First-principles data

wet-etch cleavage of the Si-C bond of SiF3-CH2NH2 by F⁻ in water (cluster stand-in for an as-deposited or plasma-exposed low-k film), associative pathway, 3 additional explicit waters, etchant concentration 1 mol/L by ωB97M-V/SMD//B3LYP-D4 (remark: this method missed its lab check) → maximum Gibbs energy rise from the reactants or any minimum to a later transition state at 25 °C 112.6 kJ/mol, log10 of the Eyring rate constant per bond (s⁻¹) at 25 °C and 1 M etchant -6.9, log_10 of the per-bond second-order Eyring rate constant (M⁻¹ s⁻¹) at 25 °C in the dilute limit 0.6
a-InGaO (In:Ga = 3:1), O atom (of those within 4 Å) whose 1s level changes most at an O vacancy (charge +2) by r2SCAN with a full core hole (remark: such values missed their lab check; a learned potential made the glass; some sites aren't minima in HSE06; some sites include a lasting rearrangement of the glass) → onset energy E_onset of the O K absorption edge at 0.25 Mb (average of 35 site values, 1 eV broadening, calibrated against the measured ZnO peak) 531.68 eV, onset energy E_onset of the O K absorption edge at 0.25 Mb (smallest of 35 site values, 1 eV broadening, calibrated against the measured ZnO peak) 530.75 eV, photon energy at which the O K-edge absorption cross-section rises to 0.25 Mb (highest of 35 sites, 1 eV broadening, calibrated on the experimental ZnO peak) 532.60 eV, site-to-site variation in the oxygen K-edge onset (1σ, 35 sites) 0.46 eV, O K-edge XANES onset at 0.25 Mb (mean of the 7 sites with 2 In and 1 Ga nearest neighbours, broadened by 1 eV, energy scale aligned to the measured ZnO peak) 531.78 eV, O K-edge XANES onset at 0.25 Mb (mean of the 6 sites with 2 In and 2 Ga nearest neighbours, broadened by 1 eV, energy scale aligned to the measured ZnO peak) 532.21 eV
polar o-ZrO2 with 3.12% of the cations replaced by Zn and 1.56% of the O sites left vacant as compensation, biaxially strained (+2%) (111) film, single Zr31ZnO63 SQS, coherent polarization reversal, O-crossing path through Pbcm (cation planes traversed) by HSE06 on r2SCAN+rVV10 geometries → theoretical band gap E_g (at the transition state) 4.84 eV
Ga-N bond cleavage of Ga(OH)F(H2O)-NHGa(OH)2(H2O) by aqueous H2O2 on a path conserving the O-O bond of H2O2, with Ga(OH)F(H2O)-NHGa(OH)2(H2O) a cluster model of GaN, pathway with the entering group first bound to the metal, at 1 M etchant with 3 more explicit waters by PBE0-D3(BJ)/SMD//B3LYP-D4 (remark: this method missed its lab check; the change with temperature is unreliable; the metal has fewer neighbors than in many solids, so may react far more easily than its film; the metal may hold too few waters; ωB97M-V's barriers on metals are below measured ones; forms with a further bridge, which can be much lower, were left out) → log10 of the Eyring rate constant per bond (s⁻¹) at 80 °C and 1 M etchant 0.5